Task: estimate the DFT-PBEsol result for a neutral oxygen vacancy (next to 2 Al and 1 Sc) in ScAl₃O₆ (Cm, no. 8) (30-atom supercell, referenced to the pure elements).
Answer: formation energy 6.4 eV

Q: What does DFT-PBE give for a neutral titanium vacancy (site 1 of 2) in LiSbTi₂S₆ (R3, no. 146) (30-atom supercell, referenced to the pure elements)?
A: The formation energy is 6.3 eV.

Q: What does AM05 give for a neutral Mg-on-Zn antisite in MgZnO2 (C2/m) (32-atom cell, from the pure elements) (remark: doubtful: it includes the strain energy of another functional's geometry)?
A: The formation energy is -2.7 eV.

Task: estimate the DFT-PBEsol result for a neutral nitrogen vacancy (next to 2 Al and 4 Sc) in Sc₄AlN₅ (C2/m, no. 12) (30-atom supercell, referenced to the pure elements).
Answer: formation energy 3.2 eV

Task: estimate the DFT-PBEsol result for a neutral sulfur vacancy (site 1 of 5) in Cd₄MnS₅ (Cm, no. 8) (30-atom supercell, referenced to the pure elements).
Answer: formation energy 2.7 eV

Task: estimate the SevenNet-0 (machine-learned potential) result for a neutral F interstitial in alpha-LiAlO2 (R-3m) (under -0.75% of biaxial strain in the (0001) plane ({111} on the underlying cubic axes), 28-atom cell, from the pure elements).
Answer: formation energy 1.1 eV

Q: What does RPBE give for a neutral copper interstitial defect in wurtzite MgSe (P6₃mc, no. 186) (Mg-rich case, periodic cell with 36 atoms) (remark: doubtful: it includes the strain energy of another functional's geometry)?
A: The formation energy is 2.5 eV.

Q: What does MS2 give for the neutral lead self-interstitial in Ba₅Al₅Pb (P6̄m2, no. 187) (33-atom supercell, referenced to the pure elements) (remark: doubtful: it includes the strain energy of another functional's geometry)?
A: The formation energy is 1.0 eV.

Q: What does DFT-PBEsol give for a neutral oxygen vacancy (site 2 of 2) in YIn₂AlO₆ (R3, no. 146) (40-atom supercell, referenced to the pure elements)?
A: The formation energy is 4.5 eV.

Task: estimate the DFT (LDA) result for a neutral scandium vacancy in wolframite-type ScTaO₄ (24-atom supercell, referenced to the pure elements) (remark: doubtful: it includes the strain energy of another functional's geometry).
Answer: formation energy 15.4 eV

Q: What does optB88-vdW give for a neutral oxygen vacancy (6-fold site) in BaSrTi₂O₆ (I4mm, no. 107) (40-atom supercell, referenced to the pure elements) (remark: doubtful: it includes the strain energy of another functional's geometry)?
A: The formation energy is 5.6 eV.

Q: What does MACE-MPA-0 (machine-learned potential) give for a neutral arsenic vacancy in In₂AlP₂As (P3̄m1, no. 164) (24-atom supercell, referenced to the pure elements)?
A: The formation energy is 0.1 eV.

Task: estimate the SevenNet-l3i5+D3(BJ) (machine-learned potential) result for a neutral Mg-on-Sn antisite in MgSn2Br6 (P-31m) (27-atom cell, from the pure elements).
Answer: formation energy -1.9 eV

Task: estimate the DFT-r2SCAN result for a neutral selenium vacancy in a sheet of Al₄TeSeS₂ (32-atom supercell, referenced to the pure elements).
Answer: formation energy 3.9 eV

Task: estimate the DFT-PBEsol result for a neutral Al vacancy in In2GaAlSb4 (R3m) (32-atom cell, from the pure elements).
Answer: formation energy 2.0 eV

Q: What does PET-OMAD-S (machine-learned potential) give for a neutral N vacancy (site 3 of 6) in W3Mo5N8 (Cm) (32-atom cell, from the pure elements)?
A: The formation energy is 2.2 eV.

Q: What does SCAN give for a neutral zinc vacancy (site 1 of 3) in MgHgZn₃S₅ (Cm, no. 8) (30-atom supercell, referenced to the pure elements) (remark: doubtful: it includes the strain energy of another functional's geometry)?
A: The formation energy is 4.3 eV.

Task: estimate the DFT-PBE result for a neutral La vacancy in LaAu2 (Imma) (24-atom cell, La-rich).
Answer: formation energy 3.0 eV

Task: estimate the PET-OMat-S (machine-learned potential) result for a neutral aluminum vacancy (site 3 of 4) in InAl₂N₃ (P3m1, no. 156) (48-atom supercell, referenced to the pure elements).
Answer: formation energy 8.7 eV

Q: What does DFT-PBEsol give for neutral phosphorus on the indium site in InAlPAs (R3m, no. 160) (28-atom supercell, referenced to the pure elements) (remark: doubtful: it includes the strain energy of another functional's geometry)?
A: The formation energy is 1.7 eV.

Task: estimate the PET-OMat-S+D3(BJ) (machine-learned potential) result for a neutral selenium vacancy in Ag₂InGaSe₄ (I4̄, no. 82) (32-atom supercell, referenced to the pure elements).
Answer: formation energy 2.1 eV

Task: estimate the DFT-PBEsol result for a neutral iridium vacancy in MoIr (R3̄m, no. 166) (Ir-rich case, periodic cell with 32 atoms).
Answer: formation energy 3.5 eV

Task: estimate the TPSS result for a neutral niobium vacancy in Nb₂SC MAX phase (P6₃/mmc, no. 194) (32-atom supercell, referenced to the pure elements) (remark: doubtful: it includes the strain energy of another functional's geometry).
Answer: formation energy 1.5 eV

Q: What does DFT-PBE give for the neutral tellurium self-interstitial in TeSe₅ (P1, no. 1) (Te-rich case, periodic cell with 30 atoms) (remark: doubtful: it includes the strain energy of another functional's geometry)?
A: The formation energy is 2.7 eV.